{"formula": "amorphous Ga-Zn oxide (Ga:Zn = 2:1)", "case": "O atom (neighbours Ga at 1.84 Å (which has 4 O), Ga at 1.87 Å (4 O), Zn at 2.06 Å (2 O); 3.32 Å from the defect) at an O vacancy (charge 0; the missing O was bonded to 2 Ga and 2 Zn; nearest metals Zn at 1.6 Å, Zn at 1.6 Å, Ga at 1.9 Å, Ga at 2.5 Å and Ga at 3.5 Å)", "xc": "HSE06 on r²SCAN geometries", "remark": "such values missed their lab check; a learned potential made the glass", "¹⁷O QCC (C_Q) [MHz]": 5.63, "EFG asymmetry parameter η": 0.87}
{"formula": "SiC", "sg": "F4̄3m, #216", "case": "H interstitial at the Si-core 30° Shockley partial dislocation, Burgers vector 1/6⟨112⟩, line along ⟨110⟩, glide plane (111), core structure: glide set, with its core atoms paired along the line, one defect per 12.3 Å of line", "xc": "HSE06 on r²SCAN geometries", "remark": "not checked against measurements", "most stable charge state at the dislocation core with the Fermi level at mid-gap [e]": 1, "equilibrium charge state q in the bulk for E_F = E_VBM + E_g/2 [e]": 1, "Fermi level above the bulk VBM at which the defect in the bulk changes between charge states +1 and -1 [eV]": 1.75}
{"formula": "alpha-Al2O3", "sg": "R-3c", "case": "interstitial Ta, net spin 1 μB at charge +4 and 0 μB at charge +3", "xc": "r²SCAN", "remark": "the same atoms are lower as another defect; an unsure charge correction; this method missed its lab check", "(3+/4+) defect level above the top of the valence band [eV]": 2.85, "(3+/4+) defect level below the bottom of the conduction band [eV]": 4.30}
{"formula": "one Mn adatom on the Cu(110) surface biaxially compressed by 1.5%", "xc": "transition-state theory on RPBE with r²SCAN+rVV10's prefactor", "remark": "not checked against measurements", "single-path hopping rate in the second most favorable direction at 25 °C [s⁻¹]": 0.00028, "single-path hopping rate in the second most favorable direction at 100 °C [s⁻¹]": 0.48, "single-path hopping rate in the second most favorable direction at 250 °C [s⁻¹]": 2400, "single-path hopping rate in the second most favorable direction at 400 °C [s⁻¹]": 270000}
{"formula": "aqueous conversion of [La(SO4)(OH)(H2O)6] (distorted dodecahedral, singlet, ligand bound by 1 sulfuryl O) to [La(SO4)(OH)(H2O)3] (octahedral, singlet, ligand bound by 2 sulfuryl O)", "case": "balanced by liquid water; ligand, in any protonation state: sulfate", "xc": "PBE0-D3(BJ)/SMD//B3LYP-D4 with no outer waters", "remark": "not checked against measurements", "ΔG⦵ at 25 °C [kJ mol⁻¹]": -5.7}
{"formula": "amorphous oxide of In and Zn in the atomic ratio 5:1", "case": "O atom (neighbours In at 2.08 Å (which has 5 O), In at 2.14 Å (5 O), In at 2.20 Å (6 O), Zn at 2.28 Å (5 O); 3.66 Å from the defect) at an O vacancy holding two H (charge 0; as two H on metals; the missing O was bonded to 3 In; nearest metals In at 1.8 Å, In at 2.2 Å, In at 2.3 Å, In at 3.1 Å and In at 3.3 Å)", "xc": "HSE06 on r²SCAN geometries", "remark": "such values missed their lab check; a learned potential made the glass; includes a lasting rearrangement of the glass", "¹⁷O QCC (C_Q) [MHz]": 3.73, "EFG asymmetry parameter η": 0.42}
{"formula": "gas-phase protolysis ScCp2Cl + HCOOH → Sc(HCOO)Cp2 + HCl", "xc": "ωB97X-D3(BJ)", "entropy of activation at 298 K with respect to the free reactants (singlet channel, 1 bar standard state) [J/(mol K)]": -188.2, "ZPVE term in the enthalpy barrier for the singlet channel with respect to infinitely separated reactants [kJ mol⁻¹]": -6.3}
{"formula": "amorphous In-Ga-Zn oxide (In:Ga:Zn = 1:4:1)", "case": "O atom (bonded to 3 Ga; 3.17 Å from the defect) at an O vacancy holding two H (charge +2; as one H on metal and a hydroxyl; the missing O was bonded to 2 Ga and 1 Zn; nearest metals Ga at 1.9 Å, Ga at 2.2 Å, Zn at 2.6 Å, Ga at 3.0 Å and Ga at 3.6 Å)", "xc": "HSE06 on r²SCAN geometries", "remark": "such values missed their lab check; a learned potential made the glass", "¹⁷O QCC (C_Q) [MHz]": 4.84}
{"formula": "gaseous MoF2Cl4", "case": "name: tetrachlorodifluoromolybdenum", "xc": "G0W0@ωB97X-D3(BJ)//ωB97X-D3(BJ)", "remark": "not checked against measurements", "electron binding energy of occupied level 7, numbered downward from the highest with degenerate levels taken together [eV]": 15.1, "electron binding energy of occupied level 8, numbered downward from the highest with degenerate levels taken together [eV]": 15.6, "electron binding energy of occupied level 9, numbered downward from the highest with degenerate levels taken together [eV]": 15.7, "electron binding energy of occupied level 10, numbered downward from the highest with degenerate levels taken together [eV]": 15.7, "electron binding energy of occupied level 11, numbered downward from the highest with degenerate levels taken together [eV]": 16.9, "electron binding energy of occupied level 12, numbered downward from the highest with degenerate levels taken together [eV]": 18.3}
{"formula": "amorphous oxide of Ga and Zn in the atomic ratio 1:5", "case": "O atom (bonded to 1 Ga and 3 Zn; 2.88 Å from the defect) at an O vacancy holding two H (charge 0; as two H on metals; the missing O was bonded to 1 Ga and 3 Zn; nearest metals Ga at 1.8 Å, Zn at 2.0 Å, Zn at 2.7 Å, Zn at 2.8 Å and Zn at 3.1 Å)", "xc": "r²SCAN", "remark": "such values missed their lab check; a learned potential made the glass", "¹⁷O QCC (C_Q) [MHz]": -1.59, "EFG asymmetry parameter η": 0.41}
{"formula": "H loss from adsorbed SiH₂I₂ to give SiHI₂* and H* on the Ni/Si termination of NiSi(111) after preadsorption of 8.6 CO/nm²", "case": "1.16 nm² cell", "xc": "rev-vdW-DF2", "remark": "this method missed its lab check on clean surfaces' barriers; the surface itself rearranges; the layer rearranges into a higher form than its reference, and a lower one may exist; the barrier may be too low, as DFT didn't follow the whole path", "reverse activation barrier from the separately adsorbed products [eV]": 1.51, "E_TS − E(gas-phase reactant) [eV]": 1.45}
{"formula": "decomposition of adsorbed HfH(NH) to adsorbed HfH and adsorbed NH on Hf/N-terminated HfN(100)", "xc": "harmonic transition-state theory on rev-vdW-DF2", "remark": "this method missed its lab check on barriers", "lg(k_fwd/s⁻¹) at 200 °C": -12.6, "lg(k_fwd/s⁻¹) at 300 °C": -8.2, "lg(k_fwd/s⁻¹) at 400 °C": -5.1, "log₁₀(k_−1/s⁻¹), reverse step, per site with θ = 1 for each reacting adsorbate, T = 300 °C": 11.3}